First-principles data

L21 MnNi2Si
functional: PBEsol
remark: without LO-TO splitting
highest-frequency Γ mode without LO–TO splitting: 291 cm^-1